DFT results

Compound & Space group & Functional & Remark & Energy of mixing from Ca3NSb and Ba3NSb in the Pm-3m structure [meV/atom] \\
\hline
Ba2CaNSb & P4/mmm & MACE-MPA-0+D3(BJ) (machine-learned potential) & doubtful: the cell and its end members may not have kept one structure & 79.92 \\